Computed values

PBEsol gives a neutral O vacancy defect (site 3 of 4) in Cu2MgP2O8 [C2, #5] (calculated in a cell of 52 atoms) a total magnetic moment per cell of 6 μ_B and a largest local magnetic moment (spin contribution) of 0.607 μ_B.

PBEsol predicts that a vanadium-for-W substitution in WCaO4 [C2/c, #15] (1/4 substitution) has a total magnetic moment per cell of 1 μ_B and a largest local magnetic moment (spin contribution) of 0.142 μ_B.

AM05 predicts that a neutral H vacancy defect in perovskite CaCsH3 [Pm-3m, #221] (calculated in a cell of 40 atoms) (remark: doubtful) has a total magnetic moment per cell of 0.000 μ_B and a largest local magnetic moment (spin contribution) of 0.000 μ_B.

PBEsol predicts that a N-for-O substitution (next to 1 Fe) in FeSr4SbO8 [Cmmm, #65] (1/16 substitution) (remark: not the ground state) has a total magnetic moment per cell of 9 μ_B and a largest local magnetic moment (spin contribution) of 3.798 μ_B.

r2SCAN gives a Sr-for-Ba substitution in OsBaF6 [R-3m, #166] (1/4 substitution) a total magnetic moment per cell of 8 μ_B and a largest local magnetic moment (spin contribution) of 1.210 μ_B.

r2SCAN gives a neutral Zn vacancy defect (site 2 of 3) in Zn3HgS3Te [R3m, #160] (calculated in a cell of 32 atoms) (remark: doubtful) a total magnetic moment per cell of 0.223 μ_B and a largest local magnetic moment (spin contribution) of 0.032 μ_B.

r2SCAN+rVV10 predicts that a N-for-O substitution (site 3 of 3) in Cr3NaO8 [C2/m, #12] (1/24 substitution) has a total magnetic moment per cell of 8 μ_B and a largest local magnetic moment (spin contribution) of 2.357 μ_B.

r2SCAN+rVV10 predicts that an Au-for-Ge substitution in MgGeO3 ilmenite (1/14 substitution) has a total magnetic moment per cell of 1 μ_B and a largest local magnetic moment (spin contribution) of 0.380 μ_B.

mBJ gives a neutral Sr vacancy defect in Sr2HFCl2 [P-4m2, #115] (calculated in a cell of 24 atoms) a total magnetic moment per cell of 2 μ_B.

MS1 gives P substituting for O (site 1 of 4) in Zr2TiGeO8 [Cmm2] (1 in 16) a total magnetic moment per cell of 1 μ_B and a largest local magnetic moment (spin contribution) of 0.388 μ_B.

PBEsol predicts that a neutral P vacancy defect (next to 1 Ga and 3 In) in GaIn5P6 [C222, #21] (calculated in a cell of 24 atoms) (remark: doubtful) has a total magnetic moment per cell of 0.334 μ_B and a largest local magnetic moment (spin contribution) of 0.038 μ_B.

vdW-DF-C09 predicts that an Au-for-Cd substitution (site 2 of 3) in InCd3ScO6 [R3m, #160] (1/12 substitution) (remark: doubtful) has a total magnetic moment per cell of 0.346 μ_B and a largest local magnetic moment (spin contribution) of 0.117 μ_B.

r2SCAN+rVV10 gives an I-for-S substitution (next to 2 Pd and 1 S) in PdPtS4 [P21/c, #14] (doped with 6.25% iodine) a total magnetic moment per cell of 1 μ_B and a largest local magnetic moment (spin contribution) of 0.411 μ_B.

PBEsol predicts that a Se-for-Cl substitution (site 1 of 2) in TaFr2SCl5 [I4mm, #107] (1/20 substitution) has a total magnetic moment per cell of 1.001 μ_B and a largest local magnetic moment (spin contribution) of 0.486 μ_B.

PBEsol predicts that a Mn-for-Ge substitution (site 1 of 2) in GeS2 [Fdd2, #43] (1/12 substitution) has a total magnetic moment per cell of 3 μ_B and a largest local magnetic moment (spin contribution) of 2.420 μ_B.

MS0 gives a neutral Li interstitial in Sc2MnS4 [Fd-3m] (28-atom cell) (remark: not the ground state; doubtful: the moment doesn't fit the electron count, so bands are partly filled on this k-mesh) a total magnetic moment per cell of 19.11 μ_B and a largest local magnetic moment (spin contribution) of 4.389 μ_B.